Computed values

Within r²SCAN, the tantalum tungsten molybdenum nitride TaWMo2N4 (No. 25) is found to have a V/N of 10.3 Å3/atom.